Calculated properties

Q: What does a calculation of masses (PBEsol's bands fitted to HSE06's, with spin-orbit coupling) give for Pb2CaSrS4 (P4mm) (carriers: both) (remark: or more)?
A: The HSE06 conduction-band effective mass in the heavy-mass direction is 50 m_e.